Computed values

compound & symmetry & system & functional & density of states within about 0.2 eV of the Fermi energy [states/eV per atom] \\
\hline
tetragonal AgBr$_4$Cu$_2$ & I$\bar{4}$ & - & r²SCAN & 1.001 \\
tetragonal AuO$_4$Sr$_2$ & I4/mmm & on the lattice of Sr2CuO4 & LDA & 0.089 \\